[ωB97X-D3(BJ)] HfI4 + SiCl4 → HfClI3 + SiCl3I (gas-phase ligand exchange): d(Hf-I) for the reacting bond of reactant 1 = 2.64 angstrom, Mayer bond index for the Hf-I bond that reacts in the first reactant = 1.26, Hirshfeld stockholder charge of the first reactant's hafnium atom = 0.39 e, r(Si-Cl) for the reacting bond of reactant 2 = 2.02 angstrom, BO_Mayer(Si–Cl) of the reacting bond in reactant 2 = 1.25, q(Si) (Hirshfeld, second reactant) = 0.34 e